First-principles data

DFT-PBEsol gives the point defect Ti$_\text{i}^{×}$ in half-Heusler TiPtGe [F$\bar{4}$3m, no. 216] (calculated in a cell of 48 atoms) a largest shift of a host atom of 0.102 Å.

DFT-PBE gives the point defect V$_\text{Nb}^{×}$ in high-temperature tetragonal NbPO$_5$ (calculated in a cell of 28 atoms) a largest shift of a host atom of 0.548 Å.

DFT (LDA) gives the point defect Hf$_\text{i}^{×}$ in trigonal HfWN [P31m, no. 157] (calculated in a cell of 27 atoms) a largest shift of a host atom of 2.328 Å.

DFT-PBE gives the point defect Cu$_\text{i}^{×}$ in diamond cubic Si [Fd$\bar{3}$m, no. 227] (calculated in a cell of 32 atoms) a largest shift of a host atom of 0.068 Å.

DFT-PBE gives the point defect H$_\text{i}^{×}$ in hexagonal Cu$_2$Cd$_5$ [P6$_3$/mmc, no. 194] (calculated in a cell of 28 atoms) a largest shift of a host atom of 0.203 Å.

DFT-PBEsol gives a neutral H interstitial in Ta2Nb3CN4 [Cm] (30-atom cell) a largest shift of a host atom of 0.055 Å.

rev-vdW-DF2 gives a neutral Fe interstitial in FeI2 [P-3m1] (24-atom cell) a largest shift of a host atom of 2.417 Å.

DFT-r2SCAN gives the point defect H$_\text{i}^{×}$ in tetragonal ordered Hf$_{0.75}$Zr$_{0.25}$O$_2$ [I$\bar{4}$2m, no. 121] (calculated in a cell of 24 atoms) a largest shift of a host atom of 0.506 Å.

DFT-PBE gives the point defect C$_\text{i}^{×}$ in 4H-SiC (calculated in a cell of 32 atoms) a largest shift of a host atom of 0.918 Å.

DFT-PBEsol predicts that the point defect O$_\text{i}^{×}$ in monoclinic TiTaNbC$_3$ [Pm, no. 6] (calculated in a cell of 24 atoms) has a largest shift of a host atom of 0.265 Å.

DFT-PBE predicts that a neutral H interstitial in chalcopyrite MgSiAs2 [I-42d] (32-atom cell) has a largest shift of a host atom of 0.234 Å.

r2SCAN+D3(BJ) gives a neutral Ga interstitial in In3GaSe3S [P3m1] (32-atom cell) a largest shift of a host atom of 0.266 Å.